Formula; System; Theory; Shortest Si-Cu bond length between adsorbate and surface [Å]
SiH2(NHtBu)2 adsorbed on bare Cu(111); adsorbed as the whole molecule, 0.67 per square nanometre; rev-vdW-DF2; 2.39